Simulation summary

| compound | space group | case | theory | remark | formation energy [eV] |
|---|---|---|---|---|---|
| Y2Ir4Ge3Si | P-4m2 | V(Y)^{0} defect, 40 atoms per supercell, pure elements as reference | DFT (LDA) | doubtful: it includes the strain energy of another functional's geometry | 5.17 |
| HfAuAl | P-6m2 | V(Au)^{0} defect, 36 atoms per supercell, pure elements as reference | DFT-r2SCAN | - | 2.70 |
| CdZn2S2Te | P3m1 | V(Te)^{0} defect, 24 atoms per supercell, pure elements as reference | r2SCAN+D3(BJ) | - | 3.29 |
| AgZnBi | C2/m | Bi(Ag)^{0} defect, 24 atoms per supercell, pure elements as reference | DFT-PBEsol | - | 1.01 |
| Au2Ag2In | R3m | neutral Au vacancy (next to 9 Au and 3 In), 35-atom cell, from the pure elements | r2SCAN+D3(BJ)-ATM | - | 0.35 |
| Li2YScSe4 | P2/m | neutral Li-on-Y antisite, 32-atom cell, from the pure elements | SCAN+rVV10 | doubtful: it includes the strain energy of another functional's geometry | 5.21 |
| Sr2PtPd3 | R-3m | V(Pt)^{0} defect, 24 atoms per supercell, pure elements as reference | DFT-PBEsol | - | 2.28 |
| MnFe3Co3Pt | P4mm | V(Co)^{0} defect (next to 6 Co, 2 Fe, 2 Mn and 2 Pt), 32 atoms per supercell, pure elements as reference | MACE-MPA-0 (machine-learned potential) | not the ground state | 1.54 |
| HfTa2WSi2 | Fmm2 | Si(Ta)^{0} defect, 36 atoms per supercell, pure elements as reference | DFT-r2SCAN | - | 2.18 |
| Cd4HgS3Te2 | Cm | Hg(Te)^{0} defect (next to 2 Cd and 2 Hg), 30 atoms per supercell, pure elements as reference | DFT-PBEsol | - | 1.65 |
| MgCd3STe3 | R3m | neutral Te vacancy (next to 1 Cd and 3 Mg), 32-atom cell, from the pure elements | DFT-r2SCAN | - | 3.47 |
| Ca2Rh3Al | R-3m | Al(Ca)^{0} defect, 24 atoms per supercell, pure elements as reference | SOGGA | doubtful: it includes the strain energy of another functional's geometry | 0.30 |
| Ta5WCN5 | Pm | neutral N vacancy (site 1 of 5), 24-atom cell, from the pure elements | BEEF-vdW | doubtful: it includes the strain energy of another functional's geometry | 2.68 |
| NaAu3TiTe4 | P-43m | neutral Ti vacancy, 36-atom cell, from the pure elements | SevenNet-0+D3(BJ) (machine-learned potential) | - | 2.14 |
| BaLa2FeS5 | I4/mcm | V(Ba)^{0} defect, 36 atoms per supercell, pure elements as reference | r2SCAN+rVV10 | - | 5.65 |
| K2CuBr3 | Pnma | K(i)^{0} defect, 48 atoms per supercell, pure elements as reference | optB88-vdW | doubtful: it includes the strain energy of another functional's geometry | 0.92 |